Relaxed structures from a DFT study of Cl substituting for Al at the metastable form of the coincidence interface of Al-terminated θ-CuAl2(001) with N-terminated WC-type TaN(0001)

They can include metastable forms and reference structures, such as a clean host or a free molecule. Learned potentials proposed many of the starting structures, and made any amorphous part.

A slab (Al70Cu35N60Ta45), relaxed in r2SCAN with the first 48 atoms held:
210
Lattice="6.0007 6.0007 0 -12.0015 6.0007 0 0 0 35.68" pbc="T T F"
Ta 0.406 1.334 13.439
Ta 2.379 3.336 13.401
Ta -6.038 5.78 13.444
Ta -8.828 6.54 13.379
Ta -4.007 7.711 13.428
Ta -4.772 10.523 13.443
Ta -2.414 2.139 13.466
Ta -5.202 2.934 13.484
Ta -0.398 4.147 13.478
Ta -3.206 4.921 13.535
Ta 4.409 5.306 13.467
Ta 1.585 6.112 13.48
Ta -1.187 6.921 13.515
Ta -6.847 8.548 13.485
Ta -2.041 9.744 13.464
N 0.813 2.938 14.83
N -1.954 3.702 14.824
N -4.922 4.561 14.791
N -7.68 5.395 14.809
N 0.007 5.747 14.82
N -10.389 6.131 14.807
N -2.795 6.582 14.825
N -5.625 7.399 14.766
N 2.019 7.687 14.844
N -8.499 8.133 14.788
N -3.623 9.255 14.849
N -1.195 0.928 14.883
N 2.797 4.888 14.87
N -6.329 10.164 14.871
N -0.79 8.56 15.039
Al -6.528 4.344 15.823
Al -5.279 8.895 15.844
Al -0.747 2.615 15.869
Al 3.145 6.457 15.865
Al -8.827 6.557 15.943
Al -2.45 8.074 15.897
Al -5.905 11.74 15.856
Al 2.391 3.307 15.981
Cu -4.434 6.116 15.994
Al 0.831 8.003 16.276
Cu -2.296 4.646 16.617
Al 0.194 5.395 16.667
Al -6.345 6.666 17.546
Al -4.558 4.31 17.619
Cu -1.106 0.701 17.705
Cu -2.805 2.608 17.842
Cu -3.472 9.281 17.811
Cu -8.476 8.254 17.87
N -1.285 1.008 6.515
N 0.716 3.008 6.51
N -2.081 3.806 6.535
N -4.876 4.602 6.535
N 2.718 5.01 6.513
N -7.678 5.402 6.508
N -0.08 5.806 6.534
N -10.485 6.207 6.499
N -2.877 6.602 6.536
N -5.68 7.405 6.512
N 1.92 7.806 6.534
N -8.482 8.209 6.498
N -0.877 8.601 6.533
N -3.679 9.405 6.512
N -6.485 10.209 6.506
Ta 0.368 1.355 7.565
Ta -2.43 2.154 7.592
Ta -5.227 2.951 7.6
Ta 2.369 3.357 7.561
Ta -0.429 4.154 7.59
Ta -3.226 4.951 7.605
Ta 4.369 5.357 7.573
Ta -6.029 5.753 7.578
Ta 1.571 6.155 7.591
Ta -8.831 6.555 7.553
Ta -1.227 6.951 7.603
Ta -4.029 7.754 7.579
Ta -6.83 8.556 7.566
Ta -2.028 9.753 7.578
Ta -4.832 10.555 7.564
N -1.212 0.933 9.141
N 0.786 2.935 9.135
N 2.791 4.938 9.14
N -7.603 5.324 9.136
N -10.412 6.129 9.124
N -5.606 7.33 9.14
N -8.407 8.135 9.124
N -3.603 9.326 9.14
N -6.409 10.132 9.134
N -2.01 3.733 9.162
N -4.803 4.528 9.163
N -0.008 5.734 9.161
N -2.801 6.525 9.165
N 1.991 7.733 9.161
N -0.803 8.526 9.162
Ta 0.388 1.331 10.541
Ta 2.391 3.334 10.535
Ta -8.81 6.53 10.524
Ta -6.809 8.534 10.546
Ta -4.809 10.529 10.542
Ta -2.409 2.132 10.571
Ta -5.208 2.931 10.581
Ta -0.411 4.133 10.568
Ta -3.208 4.929 10.588
Ta 4.394 5.333 10.554
Ta -6.007 5.731 10.555
Ta 1.593 6.134 10.57
Ta -1.205 6.93 10.585
Ta -4.005 7.725 10.554
Ta -2.004 9.727 10.557
N -1.21 0.93 11.994
N 0.785 2.931 11.978
N -2.016 3.737 12.025
N -4.814 4.538 12.026
N 2.799 4.939 11.992
N -7.615 5.332 11.98
N -0.01 5.74 12.019
N -10.423 6.135 11.968
N -2.799 6.518 12.026
N -5.626 7.348 11.982
N 1.987 7.738 12.019
N -8.414 8.142 11.964
N -0.809 8.538 12.023
N -3.607 9.33 11.986
N -6.409 10.135 11.997
Cu 1.28 1.337 17.713
Cu 2.128 6.448 18.112
Cu -0.418 3.426 18.161
Cu -6.978 3.906 18.221
Cu -3.816 6.726 18.228
Cu -6.104 9.149 18.196
Al -8.835 5.57 18.501
Al 3.825 4.657 18.879
Al -2.358 4.789 19.206
Al -1.715 7.678 19.196
Al -5.55 11.505 19.329
Al 0.264 5.676 19.549
Al 1.679 2.976 19.637
Al -1.593 1.5 19.823
Al -4.395 2.573 19.776
Al -5.607 5.445 19.813
Al -7.341 7.474 19.898
Al -4.413 8.605 19.91
Cu -9.615 6.645 20.549
Cu -0.606 3.593 20.623
Cu -6.564 3.346 20.698
Cu -3.533 6.418 20.705
Cu 2.385 6.35 20.673
Cu -6.543 9.609 20.67
Al 0.358 1.451 21.798
Al -7.639 5.441 21.771
Al -1.542 5.547 21.911
Al 4.431 5.533 21.92
Al -2.631 8.502 21.931
Al -4.518 10.518 21.891
Al -2.708 2.465 22.044
Al -4.543 4.365 22.033
Al 1.395 4.481 21.991
Al -5.656 7.344 21.982
Al 0.389 7.397 22.016
Al -8.673 8.64 21.986
Cu -0.663 3.496 23.042
Cu -6.646 3.505 23.138
Cu -3.593 6.441 23.125
Cu -9.55 6.506 23.087
Cu -6.59 9.531 23.107
Cu 2.402 6.411 23.255
Al 1.345 2.568 24.049
Al -8.712 4.388 24.179
Al -2.662 4.384 24.224
Al -7.391 7.518 24.232
Al -1.615 7.453 24.243
Al -4.661 8.475 24.191
Al -5.67 11.544 24.169
Al -1.555 1.506 24.308
Al 0.275 5.478 24.292
Al -4.735 2.515 24.37
Al 3.483 4.303 24.449
Al -5.645 5.483 24.361
Al -9.49 6.579 25.539
Cu -6.842 3.492 25.616
Cu -0.58 3.489 25.58
Cu -3.55 6.369 25.584
Al 2.345 6.396 25.775
Cu 0.323 1.241 26.078
Cu -3.004 2.805 26.1
Cu 1.898 3.254 26.335
Cu -5.662 7.306 26.283
Al -3.489 8.985 26.459
Cu -1.582 7.3 26.715
Al -7.733 8.495 26.817
Al -4.836 4.519 26.881
Cu 0.38 5.431 26.896
Al -7.507 5.626 26.902
Al -5.77 10.862 26.923
Cu 0.801 8.026 27.039
Cu 3.678 4.809 27.099
Al -2.014 4.893 27.078
Al -1.6 1.072 27.454
Al -0.03 3.186 28.131
Al -10.151 7.042 28.089
Al -3.624 6.758 28.197
Al -1.275 9.271 28.163
Al 2.103 6.241 28.599
Al -5.523 8.645 28.557
Al -2.913 2.954 28.68
Al -3.635 10.515 28.74
Al -0.588 6.66 28.912
Al 2.63 3.455 28.957
Al -5.812 5.463 29.256
Al -7.74 7.273 29.278
Al -5.235 2.817 29.765
